Computed values

| compound | symmetry | method | result |
|---|---|---|---|
| La7SbS5 | Cmcm | r2SCAN+rVV10 | minimum La–S interatomic distance 2.86 Å; minimum La–Sb interatomic distance 3.20 Å |
| K3Na2NpO6 | C2/m | HSE06 | computed E_g (direct) 3.32 eV; computed E_g^SOC 2.91 eV; computed minimum direct band gap with spin-orbit coupling 2.93 eV |